r2SCAN+rVV10 gives Ir(111)/Ga-terminated 211 MAX-type Ti2GaC(0001) (remark: this method failed its lab check) a work of separation (WoS) of 4.25 J/m2, a min(W_sep, 2γ_metal) of 4.25 J/m2 and a contact angle of 62 °. DFT-HSE06 predicts that F-43m GaP(110) on I-42d CuGaS2(110) has a valence band offset (GaP relative to CuGaS2) of 0.22 eV. a dielectric-dependent hybrid with spin–orbit coupling gives a SrTiO3/AgNbO3 heterostructure, strained to SrTiO3 (001) (remark: this method failed a lab check: barrier for electrons) a conduction band offset (AgNbO3 relative to SrTiO3) of -0.667 eV. r2SCAN+rVV10 predicts that Pd(111) on GeO2(110) (rutile structure) has an equilibrium interfacial distance d0 of 1.91 Å. r2SCAN+rVV10 with HSE06 band edges gives the antifluorite Mg2Si(110)/tetragonal CuInSe2(101) heterointerface a valence band offset (Mg2Si relative to CuInSe2) of 0.60 eV and a conduction band offset (Mg2Si relative to CuInSe2) of 0.40 eV. DFT-r2SCAN gives the a-ZrO2–Mn3Zr interface (remark: a learned potential made the glass; this method failed a lab check: effective work function on HfO₂) a Φm,eff of 3.813 eV. r2SCAN+rVV10 predicts that I41md NbAs(103) on Fddd Ag2SeO4(111) has a shortest interatomic distance across the interface of 2.19 Å and an interface dipole Δ of 0.05 eV. r2SCAN with HSE06 band edges gives HfNi2Ga on Si(001) (remark: this method failed its lab check) a Schottky barrier Φn of 0.43 eV and a Schottky barrier Φp of 0.68 eV.